crystal & case & theory & remark & energy barrier [eV] & ΔE‡_rev (adsorbed products) [eV] \\
\hline
a-SiO$_{2}$ surface, OH coverage 4.1 nm⁻² & reaction O-H* + O-WF5* → (O)2WF4* + HF (later ligand exchange; following O-H* + WF6 → O-WF5* + HF; the grafted W is bonded to one O of the surface), 1.45 nm² cell & RPBE//r2SCAN+rVV10 & r2SCAN+rVV10 missed its lab check on barriers; one patch of a glass that a learned potential made & 1.49 & 0.81 \\